Relaxed structures from a DFT study of Cu on Si's site at the 90° Shockley partial in Si (Fd-3m)

They can include metastable forms and reference structures, such as a clean host or a free molecule. Learned potentials proposed many of the starting structures, and made any amorphous part.

The defect in the dipole's cell (CuSi575, charge -1), relaxed in r2SCAN:
576
Lattice="18.8602 -18.9094 0.0129 21.0645 18.9094 -0.0214 0 0 15.3992" pbc="T T T"
Si 19.643 -16.152 0.018
Si 21.831 -15.352 0.019
Si 15.073 -13.004 0.012
Si 21.739 -12.995 0.013
Si 17.292 -12.205 0.016
Si 23.922 -12.166 0.011
Si 10.55 -9.882 0.016
Si 17.262 -9.84 0.012
Si 23.894 -9.826 0.007
Si 19.487 -9.053 0.011
Si 19.518 -6.692 0.011
Si 8.259 -5.89 0.01
Si 15.068 -5.898 0.005
Si 21.746 -5.902 0.008
Si 28.32 -5.948 0.018
Si 28.358 -3.615 0.018
Si 34.759 -3.573 0.013
Si 15.167 -3.531 0.004
Si 21.853 -3.542 0.008
Si 3.677 -2.761 0.021
Si 17.44 -2.755 0.005
Si 24.089 -2.757 0
Si 17.743 -0.404 0.013
Si 1.087 0.395 0.031
Si 19.984 0.398 -0.004
Si 20.265 2.749 0.007
Si 34.019 2.698 0.01
Si 7.344 2.791 0.001
Si 13.747 2.899 0.017
Si 29.366 3.37 0.043
Si 22.518 3.539 0.007
Si 36.226 3.541 -0.004
Si 15.955 3.614 0.007
Si 29.376 5.783 0.024
Si 22.621 5.898 0.005
Si 16.014 5.951 0.009
Si 31.614 6.623 0
Si 18.225 6.72 0.004
Si 24.868 6.667 0.008
Si 24.894 9.036 0.004
Si 11.641 9.074 -0.009
Si 18.242 9.067 0.007
Si 27.131 9.816 0.014
Si 13.841 9.854 0.025
Si 20.453 9.853 0
Si 20.415 12.209 -0.002
Si 27.103 12.194 0.001
Si 15.996 12.991 0.003
Si 22.627 12.994 -0.004
Si 22.532 15.353 -0.005
Si 18.081 16.145 -0.003
Si 30.456 -2.655 0.109
Si 3.352 -0.4 0.081
Si 7.634 0.427 0.071
Si 13.807 12.193 0.056
Si 13.351 0.616 0.263
Cu 31.153 -0.49 0.621
Si 11.138 0.618 1.255
Si 11.719 -3.428 1.805
Si 33.237 -0.446 1.765
Si 10.582 2.87 1.759
Si 16.325 -16.145 1.939
Si 18.526 -15.346 1.944
Si 18.425 -12.99 1.938
Si 25.028 -12.957 1.922
Si 13.899 -12.264 1.937
Si 20.631 -12.2 1.936
Si 13.893 -9.871 1.929
Si 20.597 -9.844 1.933
Si 27.189 -9.811 1.905
Si 9.432 -9.053 1.941
Si 16.132 -9.065 1.939
Si 29.406 -9.077 1.926
Si 22.803 -9.045 1.934
Si 29.402 -6.754 1.93
Si 16.165 -6.688 1.94
Si 22.83 -6.695 1.933
Si 9.435 -6.647 1.929
Si 18.412 -5.907 1.937
Si 25.044 -5.916 1.926
Si 11.686 -5.829 1.868
Si 25.129 -3.567 1.931
Si 4.832 -3.54 1.949
Si 18.517 -3.543 1.94
Si 20.768 -2.752 1.93
Si 33.673 -2.765 1.938
Si 14.056 -2.701 1.908
Si 27.728 -0.481 1.899
Si 21.055 -0.4 1.913
Si 23.333 0.381 1.863
Si 37.712 0.405 1.915
Si 23.63 2.732 1.919
Si 4.08 2.76 1.934
Si 16.969 2.761 1.936
Si 32.751 3.363 1.93
Si 19.196 3.55 1.933
Si 25.928 3.47 1.915
Si 6.231 3.609 1.905
Si 12.714 3.736 1.921
Si 25.995 5.85 1.92
Si 32.726 5.78 1.923
Si 19.297 5.906 1.928
Si 12.736 6.044 1.929
Si 21.523 6.697 1.927
Si 8.345 6.774 1.862
Si 14.948 6.754 1.933
Si 28.271 9.009 1.935
Si 14.946 9.085 1.941
Si 21.554 9.057 1.926
Si 23.781 9.841 1.925
Si 17.146 9.866 1.928
Si 17.103 12.211 1.925
Si 23.753 12.207 1.923
Si 19.3 12.997 1.923
Si 25.978 13.002 1.926
Si 19.199 15.347 1.915
Si 21.389 16.144 1.916
Si 21.083 18.504 1.926
Si 31.571 -5.913 1.991
Si 31.488 -3.56 2.011
Si 27.344 -2.816 1.954
Si 7.056 -2.71 1.956
Si 14.532 -0.372 2.008
Si 4.484 0.412 2.001
Si 16.749 0.405 1.96
Si 30.442 2.52 2.004
Si 28.261 6.604 1.953
Si 6.796 -0.342 2.106
Si 29.972 0.16 2.435
Si 11.237 -0.342 3.462
Si 34.31 0.362 3.711
Si 9.472 3.687 3.695
Si 26.089 -9.069 3.839
Si 12.775 -9.04 3.845
Si 12.79 -6.638 3.824
Si 24.069 -2.763 3.849
Si 10.658 -2.65 3.753
Si 24.32 -0.413 3.817
Si 36.598 -0.404 3.805
Si 26.556 0.339 3.758
Si 1.107 0.403 3.847
Si 34.007 2.716 3.843
Si 13.688 2.787 3.826
Si 22.529 3.536 3.842
Si 36.224 3.54 3.84
Si 22.631 5.9 3.846
Si 9.453 6.012 3.763
Si 24.881 6.673 3.84
Si 18.232 9.049 3.847
Si 24.911 9.05 3.843
Si 27.153 9.847 3.85
Si 20.407 12.198 3.846
Si 27.146 12.242 3.844
Si 22.617 12.984 3.845
Si 22.515 15.341 3.84
Si 18.087 16.152 3.835
Si 19.65 -16.147 3.869
Si 21.836 -15.344 3.87
Si 15.073 -13.007 3.859
Si 21.736 -12.993 3.862
Si 17.294 -12.211 3.862
Si 23.928 -12.195 3.857
Si 10.547 -9.885 3.862
Si 23.89 -9.852 3.855
Si 17.265 -9.847 3.859
Si 19.488 -9.059 3.858
Si 19.519 -6.7 3.857
Si 26.091 -6.742 3.851
Si 28.306 -6.038 3.857
Si 15.052 -5.872 3.863
Si 21.742 -5.905 3.856
Si 8.322 -5.811 3.862
Si 28.317 -3.732 3.873
Si 34.776 -3.573 3.852
Si 15.126 -3.494 3.869
Si 21.844 -3.55 3.853
Si 8.31 -3.394 3.853
Si 3.653 -2.77 3.864
Si 17.419 -2.741 3.866
Si 3.338 -0.408 3.87
Si 17.725 -0.39 3.92
Si 13.433 0.428 3.9
Si 19.998 0.397 3.869
Si 20.275 2.75 3.854
Si 27 2.67 3.872
Si 7.3 2.892 3.856
Si 29.345 3.35 3.942
Si 15.903 3.562 3.856
Si 29.369 5.772 3.896
Si 15.991 5.916 3.856
Si 31.611 6.618 3.851
Si 18.207 6.697 3.851
Si 11.644 6.782 3.85
Si 11.637 9.103 3.855
Si 20.443 9.842 3.85
Si 13.845 9.855 3.863
Si 13.818 12.187 3.878
Si 16.003 12.99 3.853
Si 30.446 -2.857 4.025
Si 7.71 0.602 4.122
Si 29.88 -0.631 4.653
Si 9.913 0.609 5.124
Si 27.66 -0.622 5.566
Si 10.45 2.854 5.627
Si 11.708 -3.438 5.738
Si 33.433 -0.421 5.722
Si 37.721 0.398 5.721
Si 8.359 6.75 5.714
Si 16.309 -16.154 5.79
Si 18.515 -15.357 5.795
Si 18.417 -12.998 5.79
Si 25.026 -12.945 5.795
Si 13.943 -12.21 5.784
Si 20.625 -12.209 5.789
Si 20.587 -9.853 5.786
Si 13.915 -9.834 5.771
Si 27.195 -9.827 5.759
Si 9.429 -9.058 5.787
Si 22.794 -9.062 5.78
Si 29.4 -9.061 5.794
Si 16.15 -9.049 5.781
Si 9.432 -6.655 5.784
Si 16.179 -6.682 5.778
Si 22.812 -6.716 5.782
Si 29.397 -6.74 5.802
Si 31.6 -5.991 5.837
Si 18.422 -5.905 5.781
Si 25.021 -5.948 5.777
Si 11.679 -5.837 5.762
Si 4.817 -3.557 5.779
Si 25.075 -3.615 5.782
Si 18.528 -3.545 5.779
Si 27.281 -2.907 5.778
Si 33.702 -2.785 5.786
Si 7.027 -2.714 5.77
Si 14.016 -2.695 5.817
Si 20.777 -2.75 5.779
Si 21.069 -0.4 5.785
Si 4.326 0.405 5.82
Si 16.591 0.412 5.844
Si 23.311 0.398 5.761
Si 23.605 2.748 5.778
Si 4.084 2.77 5.782
Si 16.955 2.756 5.783
Si 19.191 3.543 5.775
Si 25.883 3.51 5.772
Si 32.864 3.507 5.791
Si 6.24 3.629 5.8
Si 12.662 3.59 5.753
Si 12.705 5.936 5.76
Si 19.294 5.904 5.775
Si 25.977 5.878 5.774
Si 32.785 5.878 5.777
Si 28.238 6.635 5.792
Si 14.913 6.714 5.777
Si 21.524 6.688 5.771
Si 21.553 9.049 5.771
Si 28.261 9.028 5.778
Si 14.928 9.058 5.785
Si 17.138 9.833 5.771
Si 23.781 9.828 5.77
Si 17.108 12.177 5.762
Si 23.748 12.194 5.767
Si 19.299 12.992 5.769
Si 25.971 12.987 5.767
Si 19.203 15.348 5.76
Si 21.396 16.144 5.765
Si 21.119 18.511 5.753
Si 31.575 -3.67 5.886
Si 6.533 -0.377 5.881
Si 14.268 -0.332 5.946
Si 30.642 2.667 5.884
Si 31.258 0.373 6.217
Si 9.818 -0.374 7.309
Si 10.407 -2.684 7.596
Si 24.432 -0.41 7.646
Si 26.742 0.33 7.557
Si 34.522 0.366 7.62
Si 9.468 3.676 7.587
Si 9.444 5.999 7.641
Si 19.65 -16.151 7.719
Si 21.836 -15.349 7.719
Si 15.074 -12.999 7.715
Si 21.742 -12.991 7.713
Si 17.295 -12.204 7.717
Si 23.926 -12.161 7.712
Si 10.548 -9.871 7.717
Si 17.262 -9.839 7.712
Si 23.9 -9.819 7.708
Si 12.784 -9.056 7.697
Si 19.486 -9.053 7.711
Si 26.107 -9.037 7.685
Si 12.812 -6.67 7.674
Si 19.516 -6.692 7.711
Si 26.127 -6.698 7.7
Si 8.258 -5.89 7.708
Si 15.067 -5.896 7.705
Si 21.742 -5.902 7.708
Si 28.34 -5.93 7.723
Si 28.383 -3.586 7.732
Si 34.804 -3.627 7.687
Si 8.184 -3.515 7.698
Si 15.166 -3.529 7.704
Si 21.844 -3.543 7.709
Si 3.677 -2.763 7.719
Si 17.438 -2.753 7.704
Si 24.076 -2.754 7.702
Si 17.742 -0.402 7.712
Si 36.735 -0.408 7.671
Si 1.104 0.396 7.733
Si 19.983 0.401 7.693
Si 27.023 2.688 7.668
Si 34.021 2.702 7.719
Si 7.344 2.789 7.701
Si 20.261 2.752 7.705
Si 13.748 2.899 7.715
Si 29.336 3.424 7.738
Si 22.513 3.541 7.703
Si 36.23 3.546 7.706
Si 15.955 3.617 7.705
Si 29.362 5.82 7.716
Si 22.619 5.9 7.702
Si 16.013 5.955 7.706
Si 31.61 6.637 7.7
Si 11.648 6.744 7.682
Si 18.226 6.719 7.701
Si 24.866 6.668 7.702
Si 24.893 9.037 7.7
Si 11.644 9.066 7.69
Si 18.242 9.067 7.701
Si 13.848 9.833 7.721
Si 27.13 9.815 7.706
Si 20.454 9.85 7.697
Si 20.416 12.206 7.695
Si 27.102 12.194 7.697
Si 16.018 12.949 7.688
Si 22.628 12.99 7.694
Si 22.531 15.349 7.692
Si 18.103 16.135 7.691
Si 30.599 -2.847 7.847
Si 3.363 -0.401 7.781
Si 7.633 0.425 7.771
Si 13.824 12.164 7.751
Si 13.354 0.616 7.962
Si 31.156 -0.61 8.381
Si 11.14 0.617 8.954
Si 33.354 -0.606 9.387
Si 11.719 -3.426 9.505
Si 10.582 2.869 9.459
Si 16.332 -16.148 9.643
Si 18.531 -15.347 9.644
Si 18.427 -12.99 9.638
Si 25.027 -12.96 9.622
Si 13.897 -12.26 9.638
Si 20.633 -12.199 9.636
Si 13.892 -9.867 9.629
Si 20.598 -9.842 9.632
Si 27.187 -9.819 9.606
Si 16.131 -9.065 9.639
Si 29.404 -9.093 9.625
Si 9.431 -9.047 9.643
Si 22.805 -9.042 9.634
Si 29.398 -6.774 9.633
Si 16.164 -6.688 9.64
Si 22.831 -6.692 9.631
Si 9.434 -6.642 9.63
Si 18.409 -5.907 9.637
Si 25.046 -5.91 9.624
Si 11.685 -5.826 9.569
Si 25.134 -3.558 9.625
Si 4.831 -3.543 9.649
Si 18.512 -3.542 9.64
Si 33.747 -2.899 9.634
Si 20.761 -2.75 9.63
Si 14.056 -2.699 9.608
Si 21.042 -0.398 9.617
Si 27.602 -0.433 9.582
Si 23.311 0.39 9.572
Si 37.733 0.403 9.614
Si 23.621 2.739 9.619
Si 4.082 2.758 9.634
Si 16.969 2.764 9.636
Si 32.736 3.376 9.634
Si 25.916 3.485 9.618
Si 6.232 3.606 9.605
Si 19.196 3.552 9.634
Si 12.716 3.734 9.621
Si 32.722 5.792 9.622
Si 19.296 5.91 9.63
Si 25.989 5.861 9.621
Si 12.737 6.041 9.63
Si 21.524 6.696 9.628
Si 8.344 6.768 9.561
Si 14.949 6.751 9.636
Si 28.266 9.022 9.634
Si 14.949 9.08 9.648
Si 21.553 9.057 9.627
Si 23.781 9.839 9.626
Si 17.151 9.856 9.63
Si 17.111 12.198 9.629
Si 23.752 12.205 9.624
Si 19.306 12.99 9.623
Si 25.978 12.998 9.625
Si 19.205 15.34 9.619
Si 21.394 16.14 9.617
Si 21.098 18.501 9.623
Si 31.591 -6.008 9.714
Si 27.35 -2.789 9.655
Si 7.055 -2.711 9.656
Si 14.534 -0.37 9.709
Si 4.486 0.41 9.704
Si 16.753 0.408 9.661
Si 30.382 2.642 9.723
Si 28.251 6.624 9.655
Si 31.571 -3.687 9.778
Si 6.797 -0.343 9.808
Si 29.797 0.337 10.001
Si 11.237 -0.342 11.162
Si 34.296 0.335 11.384
Si 9.472 3.684 11.395
Si 26.088 -9.069 11.538
Si 12.775 -9.037 11.546
Si 26.09 -6.742 11.548
Si 12.791 -6.636 11.524
Si 21.842 -3.549 11.549
Si 24.066 -2.759 11.543
Si 10.658 -2.65 11.453
Si 24.302 -0.405 11.526
Si 36.593 -0.413 11.479
Si 26.524 0.359 11.487
Si 33.994 2.694 11.531
Si 13.688 2.787 11.528
Si 22.53 3.537 11.55
Si 36.214 3.528 11.535
Si 22.631 5.901 11.55
Si 9.453 6.009 11.463
Si 24.881 6.674 11.548
Si 24.911 9.051 11.547
Si 27.146 12.242 11.548
Si 22.617 12.982 11.548
Si 22.513 15.339 11.545
Si 18.098 16.146 11.543
Si 19.653 -16.149 11.569
Si 21.837 -15.345 11.569
Si 15.068 -13.016 11.557
Si 21.736 -12.994 11.562
Si 17.29 -12.216 11.56
Si 23.928 -12.195 11.556
Si 10.547 -9.881 11.562
Si 17.262 -9.851 11.558
Si 23.89 -9.852 11.554
Si 19.486 -9.061 11.557
Si 19.518 -6.701 11.555
Si 28.303 -6.036 11.552
Si 15.052 -5.871 11.564
Si 21.741 -5.905 11.554
Si 8.321 -5.811 11.564
Si 28.327 -3.729 11.559
Si 34.801 -3.606 11.594
Si 15.126 -3.492 11.57
Si 8.309 -3.394 11.554
Si 3.652 -2.772 11.566
Si 17.419 -2.74 11.567
Si 3.337 -0.409 11.573
Si 17.727 -0.389 11.624
Si 1.105 0.401 11.552
Si 13.434 0.428 11.601
Si 20.001 0.398 11.579
Si 26.993 2.69 11.574
Si 20.276 2.751 11.557
Si 7.3 2.891 11.556
Si 15.904 3.562 11.558
Si 29.356 5.811 11.608
Si 15.992 5.916 11.56
Si 31.608 6.623 11.556
Si 18.207 6.699 11.555
Si 11.645 6.778 11.551
Si 11.638 9.098 11.558
Si 18.231 9.052 11.556
Si 13.851 9.838 11.581
Si 20.443 9.841 11.553
Si 27.152 9.847 11.556
Si 13.827 12.165 11.619
Si 20.406 12.197 11.552
Si 16.012 12.965 11.564
Si 30.461 -2.866 11.702
Si 29.33 3.416 11.674
Si 7.71 0.6 11.824
Si 29.935 -0.605 12.187
Si 9.912 0.609 12.825
Si 27.729 -0.622 13.222
Si 10.45 2.854 13.328
Si 11.709 -3.438 13.439
Si 33.437 -0.42 13.402
Si 37.69 0.392 13.418
Si 8.359 6.751 13.413
Si 21.098 18.509 13.449
Si 16.306 -16.158 13.484
Si 18.512 -15.36 13.49
Si 18.414 -13.001 13.489
Si 25.026 -12.945 13.495
Si 13.936 -12.219 13.481
Si 20.622 -12.21 13.488
Si 20.586 -9.854 13.485
Si 13.913 -9.841 13.469
Si 27.195 -9.825 13.458
Si 9.43 -9.059 13.49
Si 16.147 -9.053 13.481
Si 22.793 -9.061 13.478
Si 29.4 -9.057 13.491
Si 9.433 -6.655 13.486
Si 16.178 -6.684 13.477
Si 22.813 -6.715 13.479
Si 29.394 -6.734 13.499
Si 18.423 -5.906 13.48
Si 25.021 -5.943 13.472
Si 31.585 -5.947 13.549
Si 11.679 -5.836 13.463
Si 4.817 -3.557 13.481
Si 25.08 -3.608 13.469
Si 18.531 -3.546 13.479
Si 27.286 -2.899 13.462
Si 20.781 -2.751 13.48
Si 33.67 -2.78 13.485
Si 7.026 -2.713 13.471
Si 14.016 -2.695 13.518
Si 21.079 -0.401 13.496
Si 4.323 0.405 13.522
Si 16.591 0.411 13.547
Si 23.327 0.395 13.485
Si 23.612 2.746 13.484
Si 4.083 2.77 13.482
Si 16.956 2.755 13.485
Si 19.192 3.543 13.478
Si 25.891 3.508 13.489
Si 32.847 3.477 13.486
Si 6.24 3.629 13.499
Si 12.662 3.59 13.454
Si 12.704 5.936 13.463
Si 19.295 5.904 13.478
Si 25.981 5.876 13.483
Si 32.78 5.855 13.473
Si 28.239 6.64 13.515
Si 14.914 6.711 13.485
Si 21.525 6.688 13.475
Si 21.553 9.049 13.475
Si 28.261 9.03 13.489
Si 14.93 9.053 13.502
Si 17.136 9.839 13.483
Si 23.781 9.829 13.473
Si 17.103 12.185 13.488
Si 23.748 12.195 13.47
Si 19.296 12.994 13.475
Si 25.971 12.986 13.47
Si 19.2 15.351 13.475
Si 21.394 16.146 13.471
Si 31.516 -3.614 13.63
Si 6.531 -0.377 13.583
Si 14.268 -0.332 13.647
Si 30.633 2.617 13.564
Si 31.261 0.305 13.845
Si 9.818 -0.374 15.009
Si 10.407 -2.684 15.296
Si 26.84 0.299 15.264
Si 34.471 0.362 15.348
Si 9.468 3.679 15.287
Si 9.444 6.003 15.34
Si 12.784 -9.061 15.396
Si 26.098 -9.045 15.383
Si 12.813 -6.674 15.374
Si 26.113 -6.709 15.396
Si 8.184 -3.515 15.398
Si 24.493 -0.42 15.352
Si 36.697 -0.404 15.377
Si 27.048 2.664 15.375
Si 11.647 6.751 15.382
